Calculated properties

We ran r2SCAN on HSE06 geometries on the Mg(Zr)-Ti(Zr) complex in monoclinic zirconia (P21/c) (charge -1, spin 1/2, about C1 symmetry, nucleus: Zr with 7 O at 2.03 to 2.26 Å, 2.21 Å from the atom with the most spin) (remark: this charge is never the stable one) and found that its CQ(⁹¹Zr) is 17.8 MHz and its Voronoi atomic spin population ρ is -0.013 electrons.
We ran DD-PBE0 on HSE06 geometries on the Zr(Hf)-O(i) complex in o-hafnium oxide (Pca21) (charge +1, spin 1/2, about C1 symmetry, nucleus: Zr with 8 O at 2.05 to 2.30 Å, part of the defect, 2.2 Å from the atom with the most spin) (remark: this charge is never the stable one; the electron may be partly the host's own) and found that its CQ(⁹¹Zr) is 36.7 MHz and its Voronoi atomic spin population ρ is -0.008 electrons.